BeTe [F-43m] (stretched along [110], otherwise unconstrained) was studied in r²SCAN, where its volume change at 15% tensile strain equals 7.7 %, its volume change at 17.5% tensile strain equals 8.8 %, its volume change at 20% tensile strain equals 9.8 %, its volume change at 22.5% tensile strain equals 10.8 %, its volume change at 25% tensile strain equals 11.8 % and its volume change at 27.5% tensile strain equals 12.7 %.